Calculated properties

When monoclinic BaZnVF7 (No. 14) is calculated with r²SCAN+U, the electrons per atom (filled shells, Ba 5p) is 6.0, the band centre from the valence band top (filled shells, Ba 5p) is -11.36 eV, the electrons per atom (filled shells, Zn 3d) is 10, the band centre from the valence band top (filled shells, Zn 3d) is -4.95 eV, the electrons per atom (filled shells, V 3d) is 2.9 and the band centre from the valence band top (filled shells, V 3d) is -2.30 eV.

When rhombohedral BiSc(BO3)2 (No. 148) is calculated with r²SCAN, the electrons per atom (filled shells, Bi 6s) is 1.9, the band centre from the valence band top (filled shells, Bi 6s) is -8.21 eV, the electrons per atom (filled shells, Bi 6p) is 1.2, the band centre from the valence band top (filled shells, Bi 6p) is -4.22 eV, the electrons per atom (filled shells, Sc 3d) is 1.1 and the band centre from the valence band top (filled shells, Sc 3d) is -3.59 eV.